| Crystal | Symmetry | Case | Functional | Energy in PBE above the mixture of its competing phases [meV per atom] |
|---|---|---|---|---|
| orthorhombic NaLiBe$_2$N$_2$ (sodium lithium beryllium nitride) | Aea2, No. 41 | compare: mixture | PBE against the same mixture | 15 |
| LaOsI | P-3m1 | compare: mixture | PBE against the same mixture | 38 |